Computed values

crystal & space group & case & method & remark & result \\
\hline
ε-InSe & P-6m2 & Zn substituting for In (site 2 of 2), 1 in 16 & HSE06+D3(BJ) & doubtful & total magnetic moment per cell 0.500 μ_B; max. atomic spin moment m$_s$ 0.070 μ_B \\
Zr3TiTe8 & R-3m & sheet, 3 layers & HSE06+D3(BJ) & - & WF 4.95 eV \\
intermetallic Co$_3$PdNi$_2$ & P-6m2 & neutral antisite Co on the Pd sublattice, pure-element reservoirs, 54-atom supercell & PBEsol & - & E$_{form}$ -0.48 eV \\
magnesium titanium carbide (MgTi$_2$C) & R-3m & (11-20) surface plane, 7.7 Å thick & r²SCAN & - & density of electronic states g(E) within roughly 0.2 eV on either side of the Fermi level 0.883 states/eV per atom \\